Q: What does rev-vdW-DF2//r2SCAN+rVV10 give for the etch step (*N)SiF3 + CHF3(g) → *N(CHF2) + SiF4(g) (CHF3 breaking the last Si-N back bond; once the site has reacted with 2 HF) on β-Si3N4(0001) with a mixed termination of 6.0 NH2 nm⁻² and 6.0 NH nm⁻² (periodic slab with a lateral area of 1.50 nm²) (remark: r2SCAN+rVV10 missed its lab check on barriers)?
A: The activation barrier relative to the adsorbed reactants is 3.08 eV, the barrier height relative to the separated reactants is 2.75 eV, the reverse activation energy relative to the adsorbed products is 3.49 eV and the overall Ea (max. rise from any state to a later one, incl. desorption) is 3.08 eV.

Task: estimate the hybrid DFT (HSE06) result for the (v(C) + Si(C)) complex in 4H-silicon carbide (lowest-energy configuration for each charge state) (remark: its two charges lie on unlike sites or axes; a charge isn't stable at this strain; not checked against measurements).
Answer: CTL (+1/0) referenced to the valence band edge, +2% in-plane biaxial strain on (001) 1.118 eV

Task: estimate the DFT (r2SCAN) result for an In atom (bonded to 6 O; 3.60 Å from the defect) at an O vacancy (charge +2; the missing O was bonded to 2 In and 2 Ga; nearest metals Ga at 2.2 Å, Ga at 2.3 Å, In at 2.3 Å, In at 2.4 Å and Ga at 3.6 Å) in non-crystalline In-Ga oxide of metal composition In:Ga = 3:1 (remark: not checked against measurements; a learned potential made the glass; without the cell's charged background, about 0.2 eV higher per unit of positive charge; with the core hole its sign may differ).
Answer: initial-state indium 1s core-electron binding energy minus its mean value in the film without defects 0.44 eV and initial-state contribution to the In 1s binding energy shift, referenced to the same atom with no defect present 0.27 eV

Task: estimate the PBEsol ΔSCF on r2SCAN+rVV10 geometries result for a C atom (bonded to 3 H and C) of intact adsorbed EtCOOH on ZrO2(-111) (monoclinic, clean surface) (θ = 0.75 nm⁻²) (remark: not checked against measurements; at best metastable, as a reacted form is lower; a bond of the surface opens).
Answer: C 1s CLS vs. C bonded to 3 H and C in gas-phase propionic acid -1.19 eV

Q: What does hybrid DFT (HSE06) give for B on Si's site next to interstitial Li in alpha-quartz SiO2 (space group P3221) (charge +1, spin 1/2, about C1 symmetry, nucleus: O with 1 Si at 1.67 Å and 1 Li at 1.90 Å, with the most spin)?
A: The Fermi contact hyperfine coupling a_iso of ¹⁷O is -44.4 MHz, the anisotropic ¹⁷O hyperfine coupling constant b (A∥ = a + 2b) is -133 MHz, the oxygen-17 quadrupole coupling constant (QCC) is -15.4 MHz, the η is 0.48, the Voronoi spin population of the atom is 0.897 electrons and the s contribution to the site's PAW-sphere spin magnetisation is 0.012 electrons.

Task: estimate the DFT (r2SCAN) result for antipolar orthorhombic (Pbca) HfO2 with Al on 6.25% of the cation sites and Mo on 3.12% of the cation sites (stress-free, one quasi-random Hf29Al2MoO64 cell) (remark: not checked against measurements).
Answer: energy difference from the polar Pca2_1 phase, E − E(Pca2_1) 4.1 meV per formula unit

Task: estimate the r2SCAN+rVV10//rev-vdW-DF2 result for Ir(CO) adsorbed on Si-terminated IrSi(011) (axes b < a < c) precovered with 15.3 Si per nm² (1.57 nm² cell) (remark: the same calculation in rev-vdW-DF2 missed its lab check on clean surfaces; the surface itself rearranges; the layer rearranges into a lower form than its reference; an adsorbed state may be short-lived; the layer is metastable).
Answer: ΔEf [Ir(s), CH4(g), H2O(g), H2(g) reference] 0.38 eV and adsorption energy penalty vs. the clean surface (positive = weaker binding) -1.28 eV

Task: estimate the HISS result for Pd(C) in cubic diamond (carbon) (total magnetic moment 3 μB for q = -1 and 2 μB for q = -2) (remark: this method missed its lab check).
Answer: double acceptor level (-1/-2) above Ev 5.60 eV and double acceptor level (-1/-2) below Ec 0.42 eV

Q: What does r2SCAN on HSE06 geometries give for Co(i) in gallium arsenide (GaAs) (charge +1, spin 1, about Td symmetry, nucleus: As with 4 Ga at 2.45 to 2.46 Å, 6.34 Å from the atom with the most spin, mean of 24 alike) (remark: the isotropic part lacks core polarization; in a test radical the isotropic part was over 25% off the all-electron value)?
A: The isotropic part of the ⁷⁵As hyperfine interaction is 1.80 MHz and the b(⁷⁵As) (anisotropic hf term, A∥ = a + 2b) is 0.34 MHz.

Task: estimate the hybrid DFT (HSE06) result for W(Hf) in ordered Hf0.5Zr0.5O2 (space group #7) (polar orthorhombic phase, Hf and Zr in alternate (001) planes, charge -2, spin 1, about C1 symmetry, nucleus: O with 1 Hf at 2.03 Å, 2 Zr at 2.08 to 2.81 Å and 1 W at 2.10 Å, 2.1 Å from the atom with the most spin) (remark: this charge is never the stable one).
Answer: site-projected net spin of p character (PAW sphere) 0.014 electrons

Q: What does rev-vdW-DF2 give for SiH3SiH2 adsorbed on Si-terminated CoSi2(111) precovered with 3.4 acac per nm² (1.49 nm² cell, acac: acetylacetonate) (remark: the surface itself rearranges; the layer has a lower arrangement that the search missed)?
A: The net atoms-in-molecules (AIM) charge of the adsorbate is -0.26 e, the change in surface work function after adsorption is -0.10 eV and the highest harmonic vibrational frequency of the adsorbate is 2205 1/cm.

Task: estimate the LC-ωPBE-D3(BJ)/SMD//B3LYP-D4 result for the neutral hydrolysis of the B–O bond of the borosilicate glass model cluster B(OH)2–OSi(OH)3 in water (1 extra explicit H2O, pure water with no added etchant, stepwise via adduct) (remark: this method missed its lab check).
Answer: Gibbs free energy barrier at 25 °C (largest rise from the reactants or any preceding minimum) 79.3 kJ/mol and log10 of the reaction rate per bond in 1/s from the Eyring equation for pure water at 25 °C -1.1

Task: estimate the HSE06 on r2SCAN geometries result for an O atom (bonded to 1 In, 1 Ga and 1 Zn; 2.26 Å from the defect) at an O vacancy (charge +2; the missing O was bonded to 2 In, 1 Ga and 1 Zn; nearest metals Ga at 2.1 Å, Zn at 2.4 Å, In at 2.4 Å, In at 2.7 Å and Ga at 3.0 Å) in amorphous In-Ga-Zn oxide (In:Ga:Zn = 2:1:2) (remark: such values missed their lab check; a learned potential made the glass; includes a lasting rearrangement of the glass).
Answer: C_Q(¹⁷O) 5.70 MHz

Task: estimate the ωB97X-D3(BJ) result for the ligand redistribution PtF6(g) + SiH(CH3)3(g) → PtHF5(g) + SiF(CH3)3(g) (remark: a species has a lower, rearranged form).
Answer: Pt-H bond length in the first product (bond formed by the reaction) 1.54 Å, MBO of the newly formed Pt–H bond in product 1 0.87 and partial atomic charge (Hirshfeld) on Pt in product 1 0.90 e

Task: estimate the r2SCAN+rVV10//rev-vdW-DF2 result for the elementary step CH3NCH* + * → CH2NCH* + H* on Pt(111) (remark: the same calculation in rev-vdW-DF2 missed its lab check).
Answer: energy barrier for the surface reaction from the adsorbed initial state 0.81 eV

Task: estimate the r2SCAN+rVV10 result for a surface Hf atom (bonded to 6 O, and to O of the adsorbate; 1.2 Å below the adsorbate-free surface's top heavy atom) beside adsorbed atomic O on HfO2(001) (monoclinic, clean surface) (θ = 0.95 nm⁻²) (remark: the surface is metastable, as it has a lower form).
Answer: shortest Hf–O bond 2.03 Å, largest bonded Hf–O distance 2.25 Å and Hf–O bond length to the adsorbate 2.09 Å

Q: What does LAK on r2SCAN geometries give for a Ga atom (bonded to 4 O; 3.78 Å from the defect) at interstitial H (charge +1; as a hydroxyl; nearest metals Ga at 2.4 Å, Zn at 2.6 Å, Ga at 2.7 Å, Ga at 2.9 Å and Zn at 3.0 Å) in amorphous indium gallium zinc oxide with an atomic ratio of In:Ga:Zn = 1:3:2 (remark: such values missed their lab check; a learned potential made the glass)?
A: The ⁷¹Ga C_Q is 15.5 MHz.

Q: What does rev-vdW-DF2//r2SCAN+rVV10 give for the reaction O(surface) + 2 HF(g) → 2 F(surface) + H2O(g) on hexagonal La2O3(0001), clean at the outset, after O→F exchange of 3.3 O per nm² with 2 F per O removed (lateral cell area of 1.20 nm²) (remark: not checked against measurements; a rebuilt layer, which a real surface needn't reach)?
A: The coverage-averaged reaction energy, 0 → this coverage is -2.97 eV and the ΔEr averaged over the coverage interval starting at 1.7 nm⁻² and ending at this coverage is -3.56 eV.

Q: What does DFT (r2SCAN) give for an O atom (bonded to 1 In and 2 Ga; 3.45 Å from the defect) at an O vacancy holding one H (charge +1; as H on metal; the missing O was bonded to 1 In and 2 Ga; nearest metals Ga at 1.7 Å, In at 2.1 Å, Ga at 2.3 Å, Ga at 3.2 Å and Ga at 3.4 Å) in non-crystalline In-Ga oxide of metal composition In:Ga = 1:5 (remark: such values missed their lab check; a learned potential made the glass)?
A: The C_Q(¹⁷O) is 5.81 MHz and the quadrupole asymmetry parameter η is 0.38.

Task: estimate the hybrid DFT (HSE06) result for the (N(O) + Cu(Zn)) complex in zinc oxide (ZnO) (charge +3, spin 1/2, about Cs symmetry, nucleus: N with 1 O at 1.25 Å and 1 Cu at 1.88 Å, part of the defect and with the most spin) (remark: may be spin-contaminated).
Answer: a_iso(¹⁴N) 16.9 MHz, ¹⁴N anisotropic hyperfine constant b (A∥ = a + 2b) -32.0 MHz, ¹⁴N quadrupole coupling constant e²qQ/h -2.64 MHz, η 0.59, Voronoi spin population of the atom 1.063 electrons and s contribution to the site's PAW-sphere spin magnetisation 0.020 electrons

Q: What does r2SCAN+rVV10 give for the reaction Sn(NMe2)4 → Sn(NMe2)3* + NMe2* (dissociative adsorption) on bare Si(100), with buckled dimers (p(2×2)) (1.18 nm² cell)?
A: The change in the supercell's outward dipole moment upon forming the adsorbed products from the surface before the step is 0.78 e Å.

Q: What does hybrid DFT (HSE06) give for Na(Mg) in cubic ordered Mg0.25Zn0.75Se (space group #215) (ordered compound, μi set to the pure elements) (remark: a lower state may be missing; not checked against measurements)?
A: The defect formation enthalpy with the Fermi energy at midgap is 1.66 eV, the thermodynamically stable charge state at EF = E_VBM + Eg/2 is -1 e, the formation energy in the +1 charge state with the Fermi level at the valence band maximum is 2.52 eV and the formation energy in the -1 charge state with the Fermi level at the valence band maximum is 2.98 eV.

Task: estimate the rev-vdW-DF2 result for the reaction SiH3CH3* → SiH2CH3* + H* on Si-terminated PtSi(011) (axes b < a < c) precovered with 3.8 CH3 per nm² (simulation cell of 1.58 nm² in the surface plane) (remark: this method missed its lab check on clean surfaces' barriers; it binds differently on the clean surface).
Answer: difference in gas-referenced transition-state energy between the covered and clean surfaces (covered − clean) 0.15 eV

Task: estimate the DFT (r2SCAN) result for a Zn atom (bonded to 4 O; 3.78 Å from the defect) at an O vacancy holding one H (charge -1; as H on metal; the missing O was bonded to 3 In and 2 Zn; nearest metals In at 1.8 Å, Zn at 2.1 Å, In at 2.3 Å, In at 2.8 Å and Zn at 2.9 Å) in non-crystalline In-Zn oxide of metal composition In:Zn = 1:2 (remark: not checked against measurements; a learned potential made the glass; it may ionize in a larger cell; metals trap two of the electrons, and in HSE06 such forms are almost never as stable as charge +1; without the cell's charged background, about 0.2 eV higher per unit of positive charge; with the core hole its sign may differ).
Answer: initial-state zinc 1s core-electron binding energy minus its mean value in the film without defects 0.22 eV and initial-state contribution to the Zn 1s binding energy shift, referenced to the same atom with no defect present 0.20 eV

Task: estimate the HISS result for a Si vacancy near the interface of SiO2 on 4H-SiC(11-20) (0.7 Å into the 4H-SiC from interface 1, at a site bonded to 3 C + 1 O, Fermi level at the VBM of 4H-SiC, against Si) (remark: one site in one model; not converged with the cell's size; not checked against measurements).
Answer: E_f (q = -4) 21.09 eV

Q: What does DFT (r2SCAN) give for ZrO2 in the tetragonal P42/nmc structure with Al replacing 6.25% of the cations and H replacing 3.12% of the anions (zero external stress, random alloy modelled by one Zr30Al2O62H2 SQS) (remark: the same calculation in r2SCAN+rVV10 missed its lab check)?
A: The energy difference from the polar Pca2_1 phase, E − E(Pca2_1) is 0.3 meV per formula unit.

Q: What does hybrid DFT (HSE06) give for Ga on Sn's site next to Ga on Sn's site in rutile SnO2 (space group P42/mnm) (charge -1, spin 1/2, about Cs symmetry, nucleus: Sn with 6 O at 2.05 to 2.09 Å, 3.76 Å from the atom with the most spin) (remark: the isotropic part lacks core polarization)?
A: The smallest-magnitude principal value of the ¹¹⁹Sn hyperfine tensor is 9.27 MHz, the intermediate-magnitude principal value of the ¹¹⁹Sn hyperfine tensor is 10.4 MHz and the largest-magnitude principal value of the ¹¹⁹Sn hyperfine tensor is 10.7 MHz.

Q: What does r2SCAN+rVV10 give for the band of the bend of CH bonded to two C and three W (mixed with the bend of CH bonded to two C and W; the highest in wavenumber of 3 such; one mode per cell) at the reacting site after the step RuCp2 → Ru(C5H5)* + C5H5* on W(110) (clean) (lateral cell size 1.1 nm²) (remark: not checked against measurements; the product may have lower forms)?
A: The integrated IR absorption intensity per cell, polarised along the surface normal is 0.0 km/mol.

Task: estimate the PBEsol + Boltzmann transport result for tetragonal LaCu2Si2 (space group #139) (remark: the same calculation in r2SCAN missed its lab check).
Answer: ρa(673 K), phonon-limited 28.8 μΩ·cm, phonon-limited electrical resistivity along c at 673 K 27.5 μΩ·cm and ρph,avg at 673 K (average over directions) 28.4 μΩ·cm

Task: estimate the PBEsol at r2SCAN's lattice result for the (P(N) + B(Ga)) complex in gallium nitride (GaN) (q = 0, point group Cs).
Answer: mean B–N distance (defect B to 3 N neighbours) 1.635 Å

Q: What does RPBE ΔSCF on r2SCAN+rVV10 geometries give for an I atom (bonded to Ti, and to 2 Ir of the surface; one of 2 alike) of intact adsorbed TiI4 on Ir(111) (clean surface) (θ = 0.98 nm⁻²) (remark: its lab check passed, but had no case like this; partly dissociated, with a bond stretched by over 18%; at best metastable, as a reacted form is lower)?
A: The I 3d5/2 core-level binding energy relative to EF (calibrated against one experimental peak) is 619.73 eV.

Q: What does DFT (PBEsol) give for chlorine volume diffusion in crystalline fcc rhodium (remark: the same calculation in r2SCAN missed its lab check)?
A: The diffusion activation energy Q, including any defect formation is 3.18 eV.